First-principles data

When ordered La2Ni3RhSi0.5Ge3.5 (space group I-42m) is calculated with SevenNet-0 (machine-learned potential), the shear modulus (Hill average) is 32.52 GPa, the Young's modulus (Hill average) is 89.31 GPa, the elastic constant C11 is 149.2 GPa, the elastic constant C12 is 91.72 GPa, the elastic constant C13 is 104.7 GPa and the elastic constant C33 is 160.0 GPa. We ran PET-MAD-S 1.6 (machine-learned potential) on Sc2Ru4GaSn (space group P4/mmm) and found that its bulk modulus is 163 GPa. We ran HSE on Mg3WN4 (space group C2/m) (under biaxial strain of -0.5% in the (001) plane) and found that its lattice constant a is 8.870 Å, its lattice constant b is 7.087 Å, its lattice constant c is 6.105 Å, its density is 5.414 g/cm³, its mean distance to the nearest neighbour is 1.956 Å and its shortest distance from W to its first shell of neighbours is 1.870 Å. We ran r²SCAN on Ta2RuAl3 (space group P63/mmc) and found that its volume is 15.3 Å³/atom. When Sr2TiRuO6 (space group Fm-3m) is calculated with PBEsol+DMFT, the largest lasting moment of a d shell in the paramagnet is 1.534 μB and the largest instantaneous moment of a d shell is 1.979 μB. We ran r²SCAN on ordered BeSn0.5Ge0.5P0.5As1.5 (space group P1) (at 1 GPa) and found that its electron effective mass is 0.32 m_e. When SeF6 (space group Im-3m) (at 6 GPa) is calculated with HSE06+D3, the calculated band gap is 7.01 eV. We ran HSE on KAuS2O8 (space group P-1) and found that its calculated band gap is 3.59 eV. When Si2GeC3 (space group Cm) (under biaxial strain of +0.8% in the (100) plane) is calculated with GFN1-xTB (tight binding), the electron effective mass is 0.74 m_e. When Au6Cu2Zn (space group Fmmm) is calculated with r²SCAN, the density of states within about 0.2 eV of the Fermi level is 0.292 states/eV per atom. When ordered Hf0.5Zr0.5Pt6In (space group I4/mmm) (under biaxial strain of +1.5% in the (110) plane) is calculated with r²SCAN, the strain normal to the (110) plane is -1.799 %. When Mn5Rh (space group Amm2) is calculated with r²SCAN, the volume is 11.0 Å³/atom. When Y2Cr2C3 (space group C2/m) (under biaxial strain of +2% in the (001) plane, other dimensions fixed) is calculated with HSE, the density of states within about 0.2 eV of the Fermi level is 0.376 states/eV per atom, the energy relative to the unstrained cell is 12.49 meV/atom and the mean in-plane stress, positive in tension is 7.269 GPa. We ran mBEEF on RbPrSe2 (space group R-3m) (at 1.5 GPa) (remark: doubtful) and found that its density of states within about 0.2 eV of the Fermi level is 0.792 states/eV per atom. We ran GGA-PBEsol on TiVMo2O6 (space group R3) (+2% [0001] uniaxial strain) (remark: doubtful) and found that its volume is 10.2 Å³/atom. When LaRuAl (space group C2/m) is calculated with HSE, the formation energy is -0.55 eV/atom.